DFT results

compound	symmetry	system	functional	remark	ΔEB(Ga 2p) relative to the perfect crystal (initial state, mean of 2 atoms 1.6 Å from the defect centre) [eV]	initial-state ΔBE(Ga 2p) vs. defect-free crystal (single atom at r = 2.5 Å from defect center) [eV]	initial-state ΔBE(Ga 2p) vs. defect-free crystal (single atom at r = 3.2 Å from defect center) [eV]	initial-state ΔEB(Ga 2p) w.r.t. perfect crystal (avg. of 2 atoms at r = 3.3 Å from defect center, lower-valued of 2 site types at this r) [eV]	initial-state ΔEB(Ga 2p) w.r.t. perfect crystal (one atom at r = 3.3 Å from defect center, higher-valued of 2 site types at this r) [eV]
β-Ga2O3	C2/m	N on O's site next to S on O's site, charge -1, on the O site with 4 Ga at 1.87 to 2.07 Å and the O site with 3 Ga at 1.84 to 1.94 Å	r2SCAN meta-GGA	such values missed their lab check, which had only other elements	-0.53	-0.61	-0.73	-0.37	0.00